Calculated properties

formula & space group & case & theory & remark & result \\
\hline
gas-phase dissociation VO(OiPr) → V(OiPr) + O & - & - & r2SCAN-D4//ωB97X-D3(BJ) & not checked against measurements & bond strength (BDE, 0 K) 6.47 eV \\
cubic Si (elemental silicon) & Fd3̄m, No. 227 & bismuth at a substitutional silicon site at the extrinsic stacking fault on the (111) plane, net charge 0, dopant plus its carrier, as at high doping levels & r2SCAN (VASP) & - & relaxation volume far from the fault 13.4 Å³ \\
SiH₄ on hydroxylated β-Ga₂O₃(010) carrying 5.8 on-top and 5.8 bridging OH groups per square nanometre & - & molecular adsorption, coverage 0.73 nm⁻² & RPA@PBEsol//r2SCAN+rVV10 & not checked against measurements & adsorption energy, negative when adsorption is favourable -0.18 eV \\
loss of a C atom from CCN* to the Si-terminated TaSi₂(101̄2) surface, leaving CN* + C* & - & - & harmonic transition-state theory on rev-vdW-DF2 & this method missed its lab check on barriers; the surface itself rearranges & log10 of the forward rate coefficient in s⁻¹ at 200 °C -0.6; log10 of the forward rate coefficient in s⁻¹ at 300 °C 1.7; log10 of the forward rate coefficient in s⁻¹ at 400 °C 3.4; 300 °C reverse rate constant per site at unit coverages, log10(k/s⁻¹) 7.3 \\
GaF3(01-12) at its fivefold site & - & ligand transfer F* + Si(CH3)4 → CH3* + SiF(CH3)3, which hands CH3 to a top Ga atom (originally bonded to 5 F), 2.01 nm² cell & HSE06-D3(BJ)//r2SCAN+rVV10 & not checked against measurements & ΔE_ads before reaction (negative if bound) -0.98 eV; net reaction energy including product desorption, relative to the separated reactants -0.05 eV; energy of the adsorbed products relative to the separated reactants, before desorption -1.44 eV; E_des of the gaseous product 1.39 eV \\
monoclinic ordered Hf₀.₅Zr₀.₅O₂ & Pc, No. 7 & point defect Y_Hf, polar orthorhombic phase, Hf and Zr in alternate (001) planes, charge -1, atom: Zr with 7 O at 2.04 to 2.31 Å, 3.7 Å from the defect & PBEsol ΔSCF on r2SCAN geometries & such values missed their lab check, which had only other elements & Zr 3d core-level binding energy shift from the defect-free crystal -0.24 eV \\
bare Mo(110) & - & N atom (in C6H14N; bonded to 2 C, and to 2 Mo of the surface) of the adsorbed product of the step SiH3(NiPr2) → SiH3* + NiPr2*, coverage 0.89 per nm² & RPBE ΔSCF on r2SCAN+rVV10 geometries & not checked against measurements; the product may have lower forms & N 1s core-level shift (CLS) referenced to N coordinated by 2 C and Si in gas-phase SiH₃(NiPr₂), aligned to the vacuum level by adding the adsorbate-free surface's work function -0.96 eV \\
BCl₃(ads) on clean Ru(0001) & - & coverage 0.99 per nm², reacted: split into BCl2 (on Ru) and Cl (on Ru), 1 B-Cl bond opened & rev-vdW-DF2 & the same calculation in r2SCAN+rVV10 missed its lab check; other products may be lower & reactive adsorption energy from the gas (negative if exothermic) -2.59 eV \\
C₂H₅* dissociation to CH₃* + CH₂* on Si-terminated TiSi₂ (C54) (111) & - & - & harmonic transition-state theory on optB88-vdW//rev-vdW-DF2 & the same calculation in rev-vdW-DF2 missed its lab check on barriers & log10 of the forward rate coefficient in s⁻¹ at 200 °C -6.3; log10 of the forward rate coefficient in s⁻¹ at 300 °C -2.8; log10 of the forward rate coefficient in s⁻¹ at 400 °C -0.4; 300 °C reverse rate constant per site at unit coverages, log10(k/s⁻¹) -0.5 \\
a free-standing (101) film of 8 cation layers cut from polar orthorhombic (Pca21) HfO2 & - & polar axis c, with 3 H2O taken up on each face per 36 Å² cell & r2SCAN+rVV10 & not checked against measurements; it may have no barrier to the lower form; only metastable & mean bond distance to the cation for 1-coordinate H₂O on the negatively polarised face 2.26 angstrom; average Bader charge of H₂O coordinated to 1 cation on the negatively polarized surface 0.01 e \\
orthorhombic CaPdSn & Pnma, No. 62 & DFT-r2SCAN optimised structure, b_0 < a_0 < c_0 & LAK + Boltzmann transport with a constant mean free path & not checked against measurements & Δρ_⊥/ρ_0 (orbital, averaged over three axes, Bλ = 100 T·nm) 1.6 %; Δρ_⊥/ρ_0 (orbital, averaged over three axes, Bλ = 1000 T·nm) 35 %; three-axis-averaged longitudinal orbital magnetoresistance at Bλ = 100 T·nm 0.63 %; three-axis-averaged longitudinal orbital magnetoresistance at Bλ = 1000 T·nm 13 % \\
amorphous In-Ga-Zn oxide (In:Ga:Zn = 1:1:2) & - & O atom (bonded to 1 In and 2 Ga at 1.82 to 2.15 Å), defect-free, quenched sample 6 & HSE06 on r2SCAN geometries & such values missed their lab check; a learned potential made the glass & ¹⁷O quadrupolar coupling constant C_Q 4.25 MHz \\
antipolar o-HfO₂ (Pbca) with 3.12% anion-site N doping compensated by V_O on 1.56% of O sites & - & relaxed lattice, Hf₃₂O₆₁N₂ simulation cell & r2SCAN meta-GGA & not checked against measurements & min(a_pc, b_pc, c_pc) 5.012 angstrom; middle pseudocubic lattice parameter 5.082 angstrom; pseudocubic long-axis length 5.227 angstrom \\
gas-phase dissociation Sb(OEt)⁻ → Sb⁻ + OEt & - & - & ωB97M-V//ωB97X-D3(BJ) & not checked against measurements; a structure keeps a stray imaginary mode & ΔE_diss(0 K) 2.56 eV \\
beta-trisilicon tetranitride & P6₃/m, No. 176 & V_N-Mg_Si associate, q = +1, point group Cs & RPBE at r2SCAN's lattice & - & mean separation of the defect's magnesium atom from 3 neighbouring nitrogen atoms 1.935 angstrom \\
H:Si₀.₅Ge₀.₅(100)-(2×1) with both atoms of every dimer singly H-terminated & - & Ru atom (in O3Ru; bonded to 3 O, and to Ge of the surface) of reacted RuO4 (split into O3Ru (on Ge and Si) and O (on Si)), θ = 0.82 nm⁻² & HSE06 ΔSCF on r2SCAN+rVV10 geometries & its lab check passed, but had no case like this; one random arrangement of the alloy; its calibration, in a metal, may not carry over; other products may be lower; less sure, as electrons probably drifted into a level that the hole pulls down; less sure for a transition metal in a compound & Ru 3d5/2 core ionization energy (relative to the vacuum level of the surface with no adsorbate, calibrated using one experimental peak) 288.16 eV \\